DFT results

BiSbTe2Se (space group R3m, no. 160) | r²SCAN+rVV10 (remark: doubtful: it includes the strain energy of another functional's geometry) | ΔE_mix vs. R3m BiSbTe3 and R3m BiSbSe3 7.166 meV per atom